Calculations on the gas-phase reaction ScCl2(NHMe) → ScCl2 + NHMe with a collision-limit estimate on r2SCAN-D4//PBE0-D3(BJ) (remark: not checked against measurements) yield an upper bound on log10(k∞/s⁻¹) at 200 °C of -23.6, an upper bound on log10(k∞/s⁻¹) at 300 °C of -16.2 and an upper bound on log10(k∞/s⁻¹) at 400 °C of -11.1. Calculations on the gas-phase reaction InCl2(OEt) → InCl2 + OEt with a collision-limit estimate on ωB97M(2)//PBE0-D3(BJ) (remark: not checked against measurements) yield an upper bound on log10(k∞/s⁻¹) at 200 °C of -12.8, an upper bound on log10(k∞/s⁻¹) at 300 °C of -7.1 and an upper bound on log10(k∞/s⁻¹) at 400 °C of -3.1. With a collision-limit estimate on r2SCAN-D4//PBE0-D3(BJ), we obtain for the gas-phase reaction ZnCl(NHEt) → ZnCl + NHEt (remark: not checked against measurements) an upper bound on log10(k∞/s⁻¹) at 200 °C of -14.1, an upper bound on log10(k∞/s⁻¹) at 300 °C of -8.5 and an upper bound on log10(k∞/s⁻¹) at 400 °C of -4.5. Calculations on the gas-phase reaction Sn(OH)2 → Sn(OH) + OH with a collision-limit estimate on CCSD(T)//PBE0-D3(BJ) (remark: not checked against measurements) yield an upper bound on log10(k∞/s⁻¹) at 200 °C of -26.6, an upper bound on log10(k∞/s⁻¹) at 300 °C of -18.9 and an upper bound on log10(k∞/s⁻¹) at 400 °C of -13.6. Calculations on the gas-phase reaction Ga(OH) → Ga + OH with a collision-limit estimate on r2SCAN-D4//PBE0-D3(BJ) (remark: not checked against measurements) yield an upper bound on log10(k∞/s⁻¹) at 200 °C of -34.1, an upper bound on log10(k∞/s⁻¹) at 300 °C of -25.5 and an upper bound on log10(k∞/s⁻¹) at 400 °C of -19.4. With a collision-limit estimate on PBE0-D3(BJ), we obtain for the gas-phase reaction Si(NMe2)3(NEtMe) → Si(NMe2)3 + NEtMe (remark: not checked against measurements) an upper bound on log10(k∞/s⁻¹) at 200 °C of -21.4, an upper bound on log10(k∞/s⁻¹) at 300 °C of -14.0 and an upper bound on log10(k∞/s⁻¹) at 400 °C of -8.8. With a collision-limit estimate on ωB97M(2)//PBE0-D3(BJ), we obtain for the gas-phase reaction Cu(nacnac)(SMe2) → Cu(nacnac) + Me2S (nacnac: N,N'-dimethyl-2,4-pentanediiminato) (remark: not checked against measurements) an upper bound on log10(k∞/s⁻¹) at 200 °C of 6.5, an upper bound on log10(k∞/s⁻¹) at 300 °C of 8.5 and an upper bound on log10(k∞/s⁻¹) at 400 °C of 9.9. Calculations on the gas-phase reaction Ga(NMe2)(OH)2 → Ga(NMe2)(OH) + OH with a collision-limit estimate on PBE0-D3(BJ) (remark: not checked against measurements) yield an upper bound on log10(k∞/s⁻¹) at 200 °C of -27.5, an upper bound on log10(k∞/s⁻¹) at 300 °C of -19.5 and an upper bound on log10(k∞/s⁻¹) at 400 °C of -14.0. With a collision-limit estimate on r2SCAN-D4//PBE0-D3(BJ), we obtain for the gas-phase reaction ScEtCl2 → ScCl2 + Et (remark: not checked against measurements) an upper bound on log10(k∞/s⁻¹) at 200 °C of -10.2, an upper bound on log10(k∞/s⁻¹) at 300 °C of -5.0 and an upper bound on log10(k∞/s⁻¹) at 400 °C of -1.5. With a collision-limit estimate on CCSD(T)//PBE0-D3(BJ), we obtain for the gas-phase reaction [GaCl2I]2 → 2 GaCl2I (remark: not checked against measurements) an upper bound on log10(k∞/s⁻¹) at 200 °C of 9.0, an upper bound on log10(k∞/s⁻¹) at 300 °C of 10.8 and an upper bound on log10(k∞/s⁻¹) at 400 °C of 12.1. Calculations on the gas-phase reaction ScCl2(SH) → ScCl2 + SH with a collision-limit estimate on CCSD(T)//PBE0-D3(BJ) (remark: not checked against measurements) yield an upper bound on log10(k∞/s⁻¹) at 200 °C of -25.2, an upper bound on log10(k∞/s⁻¹) at 300 °C of -17.8 and an upper bound on log10(k∞/s⁻¹) at 400 °C of -12.6. With a collision-limit estimate on PBE0-D3(BJ), we obtain for the gas-phase reaction PPh3 → PPh2 + Ph (remark: not checked against measurements) an upper bound on log10(k∞/s⁻¹) at 200 °C of -15.8, an upper bound on log10(k∞/s⁻¹) at 300 °C of -9.4 and an upper bound on log10(k∞/s⁻¹) at 400 °C of -4.9. With a collision-limit estimate on CCSD(T)//PBE0-D3(BJ), we obtain for the gas-phase reaction MgCl(OtBu) → MgCl + OtBu (remark: not checked against measurements) an upper bound on log10(k∞/s⁻¹) at 200 °C of -26.9, an upper bound on log10(k∞/s⁻¹) at 300 °C of -19.0 and an upper bound on log10(k∞/s⁻¹) at 400 °C of -13.4. With a collision-limit estimate on ωB97M-V//PBE0-D3(BJ), we obtain for the gas-phase reaction BCl2(OPh) → BCl2 + OPh (remark: not checked against measurements) an upper bound on log10(k∞/s⁻¹) at 200 °C of -34.6, an upper bound on log10(k∞/s⁻¹) at 300 °C of -25.2 and an upper bound on log10(k∞/s⁻¹) at 400 °C of -18.5. Calculations on the gas-phase reaction In(OtBu) → In + OtBu with a collision-limit estimate on ωB97M-V//PBE0-D3(BJ) (remark: not checked against measurements; spin-orbit coupling is treated only roughly) yield an upper bound on log10(k∞/s⁻¹) at 200 °C of -21.2, an upper bound on log10(k∞/s⁻¹) at 300 °C of -14.7 and an upper bound on log10(k∞/s⁻¹) at 400 °C of -10.1. Calculations on the gas-phase reaction GaH2F → GaH2 + F with a collision-limit estimate on PBE0-D3(BJ) (remark: not checked against measurements) yield an upper bound on log10(k∞/s⁻¹) at 200 °C of -42.6, an upper bound on log10(k∞/s⁻¹) at 300 °C of -32.2 and an upper bound on log10(k∞/s⁻¹) at 400 °C of -25.0.